Calculated properties

WC gives AgTi4 (I4/mmm) (on the lattice of AgAl4) a density of electronic states g(E) within roughly 0.2 eV on either side of the Fermi level of 1.227 states/eV per atom.
mBEEF gives ScRhNiIn (F-43m, no. 216) a density of electronic states g(E) within roughly 0.2 eV on either side of the Fermi level of 0.748 states/eV per atom and an average band velocity magnitude at EF of 4.108 10⁵ m/s.
DFT (PBEsol) predicts that Ru2Ni (P-3m1) (+0.8% biaxial strain in the (0001) plane) has a density of electronic states g(E) within roughly 0.2 eV on either side of the Fermi level of 1.405 states/eV per atom, an average band velocity magnitude at EF of 3.607 10⁵ m/s, a direction-averaged Drude plasma frequency of 7.342 eV, a ħω_p,ab of 7.950 eV, an ωp ∥ c of 5.942 eV and a ⟨ρλ⟩ (orientational average) of 4.380 10⁻¹⁶ Ω m².
WC predicts that Ti4ZnInO2 (P-6m2, no. 187) (+2.4% (10-10) biaxial strain) has a density of electronic states g(E) within roughly 0.2 eV on either side of the Fermi level of 0.733 states/eV per atom.
r2SCAN+D3(BJ) predicts that CaCu2Sn2 (C2/m, no. 12) (-0.5% strain applied along the [001] axis) has a density of electronic states g(E) within roughly 0.2 eV on either side of the Fermi level of 0.350 states/eV per atom, an E_strain of 0.197 meV/atom and a uniaxial stress σ (positive in tension) of -0.520 GPa.
hybrid DFT (HSE06) predicts that NiAu2CuSn2 (Immm, no. 71) (under 16 GPa) has a density of electronic states g(E) within roughly 0.2 eV on either side of the Fermi level of 0.283 states/eV per atom.
WC gives B19 VPt a density of electronic states g(E) within roughly 0.2 eV on either side of the Fermi level of 0.949 states/eV per atom and an average band velocity magnitude at EF of 3.331 10⁵ m/s.
DFT (PBEsol) gives CaAu2Al (P63/mmc, no. 194) a density of electronic states g(E) within roughly 0.2 eV on either side of the Fermi level of 0.374 states/eV per atom, a shear modulus (VRH average) of 36.65 GPa, a Young's modulus (Voigt–Reuss–Hill average) of 93.86 GPa, a C11 of 153.4 GPa, a C12 of 77.83 GPa and a C13 of 44.12 GPa.
r2SCAN+D3(BJ)-ATM gives ordered Zr0.5Ti1.5Ge (I4mm, no. 107) a density of electronic states g(E) within roughly 0.2 eV on either side of the Fermi level of 0.933 states/eV per atom.
rVV10 predicts that V2CSe2 (R-3m) (on the lattice of Nb2CSe2) has a density of electronic states g(E) within roughly 0.2 eV on either side of the Fermi level of 0.474 states/eV per atom.
PBEsol+SOC gives Ca2PdCuP2 (P-6m2, no. 187) a density of electronic states g(E) within roughly 0.2 eV on either side of the Fermi level of 0.236 states/eV per atom.
HISS predicts that Rh3In4 (R-3m, no. 166) has a density of electronic states g(E) within roughly 0.2 eV on either side of the Fermi level of 0.364 states/eV per atom.
DFT (LDA) gives Mo3Cu (Cmmm, no. 65) a density of electronic states g(E) within roughly 0.2 eV on either side of the Fermi level of 0.582 states/eV per atom and an average band velocity magnitude at EF of 6.314 10⁵ m/s.
MN15-L gives Hf2TiN (Immm, no. 71) a density of electronic states g(E) within roughly 0.2 eV on either side of the Fermi level of 0.465 states/eV per atom and an average band velocity magnitude at EF of 3.987 10⁵ m/s.
DFT (PBEsol) gives Ca2CoO3 (Immm, no. 71) a density of electronic states g(E) within roughly 0.2 eV on either side of the Fermi level of 0.492 states/eV per atom, a DOS spin polarization near EF of -78.22 % and a highest spin moment of any atom of 0.939 μB.
TPSS gives Ta6AgSn (Pm-3, no. 200) (remark: doubtful: the average over energy may be far from the value at the Fermi level itself, and can even change the other way) a density of electronic states g(E) within roughly 0.2 eV on either side of the Fermi level of 1.426 states/eV per atom.